Formula & System & Theory & Remark & Result \\
\hline
dissociation of adsorbed CH$_3$CHC into adsorbed CH$_2$CHC and H on Ni/Si-terminated NiSi(010) (b < a < c setting) & - & harmonic transition-state theory on r²SCAN+rVV10//rev-vdW-DF2 & the same calculation in rev-vdW-DF2 missed its lab check on barriers & log10 of the rate constant of the forward reaction in s⁻¹ at 200 °C 4.2; log10 of the rate constant of the forward reaction in s⁻¹ at 300 °C 5.6; log10 of the rate constant of the forward reaction in s⁻¹ at 400 °C 6.6; log10 of the site-normalized backward rate constant in s⁻¹ at unit coverages, 300 °C 1.8 \\
Ge(100)-(2×1), with one SH and one H on each dimer, and every SH on the same side of the row & C atom (in C3H9Si; bonded to 3 H and Si; one of 3 alike) of the adsorbed product of the step S-H* + SiMe3(NMe2) → S-SiMe3* + HNMe2, coverage 0.78 per nm² & r²SCAN ΔSCF on r²SCAN+rVV10 geometries & its lab check passed, but had no case like this; the product may have lower forms & C 1s core ionization energy (relative to the vacuum level of the surface with no adsorbate, calibrated using one experimental peak) 288.92 eV \\
the first transition state in the aqueous cleavage of the Si-H bond of Si(OH)3-H by HF2⁻ & 3 further explicit waters, etchant at 1 mol/L, associative path; at this point: Si-F forms and H transfer & B3LYP-D4/C-PCM & - & silicon–hydrogen separation along the bond to the leaving group 1.469 Å; imaginary frequency magnitude 126 cm^-1; Si···F distance for the bond being formed 2.189 Å; bond angle between the attacking and departing groups 78 degrees \\
the gas-phase reaction PCl2(NHMe) → PCl2 + NHMe & - & ωB97M(2)//PBE0-D3(BJ) & not checked against measurements & BDE at 298 K 331.9 kJ/mol \\